Computed values

[r²SCAN+D3(BJ)] BaCa (space group Cmmm): formation energy = 0.04 eV atom⁻¹
[HSE06 hybrid DFT] AlZnBSe4 (space group #82): formation energy = -0.66 eV atom⁻¹
[r2SCAN meta-GGA] MgNaCsSe2 (space group #119): formation energy = -1.39 eV atom⁻¹
[PET-OMAD-S (machine-learned potential)] MoWSi2C4 (space group P3m1): formation energy = 0.19 eV atom⁻¹
[SCAN+rVV10] Li2RbPBr6 (space group #148): formation energy = -1.35 eV atom⁻¹
[HSE06 hybrid DFT] TiSb2 (titanium diantimonide) (space group #129) (remark: doubtful: it includes the strain energy of another functional's geometry): formation energy = -0.28 eV atom⁻¹
[vdW-DF-cx] CaBa2Sb2 (space group #164): formation energy = -1.05 eV atom⁻¹
[r²SCAN+D3(BJ)-ATM] AlRh2B2 (space group #139): formation energy = -0.48 eV atom⁻¹
[r2SCAN meta-GGA] Hg3AsClI2 (space group #6): formation energy = -0.42 eV atom⁻¹
[GGA-PBEsol] In2CuAgAu2 (space group #115): formation energy = -0.01 eV atom⁻¹
[r²SCAN+rVV10] Ti2SSe3 (space group #2): formation energy = -1.37 eV atom⁻¹
[MACE-MPA-0 (machine-learned potential)] CuAu2Si (space group #123): formation energy = 0.10 eV atom⁻¹